DFT results

Calculations on interstitial H in amorphous InGaZnO4 (cooled at 3 K/ps) (168-atom sample no. 2) with HSE06 (relaxed in HSE06) (remark: a learned potential made the glass; the activation energy is too high, to judge by measurements) yield an activation energy for long-range migration out of the deepest trap site, charge +1 of 1.45 eV.